Crystal, Symmetry, Case, Theory, Remark, Initial-state Ge 2p binding-energy shift from the perfect crystal (mean over 2 atoms 2.2 Å from the defect's centre) [eV], Initial-state Ge 2p binding-energy shift from the perfect crystal (mean over 4 atoms 3.2 Å from the defect's centre) [eV], "Initial-state Ge 2p binding-energy shift from the perfect crystal (mean over 2 atoms 3.6 Å from the defect's centre, the lower in value of 2 sorts there) [eV]", "Initial-state Ge 2p binding-energy shift from the perfect crystal (mean over 2 atoms 3.6 Å from the defect's centre, the higher in value of 2 sorts there) [eV]", Initial-state Ge 2p binding-energy shift from the perfect crystal (one atom 4.3 Å from the defect's centre) [eV], Initial-state Ge 2p binding-energy shift from the perfect crystal (mean over 3 atoms 5.1 Å from the defect's centre) [eV]
diamond-cubic Ge, Fd-3m, "Sn on Ge's site next to interstitial Li, at the measured lattice, charge +1", r2SCAN, such values missed their lab check; one k-point can split like atoms by about 0.3 eV, 0.23, 0.31, 0.06, 0.37, 0.32, 0.14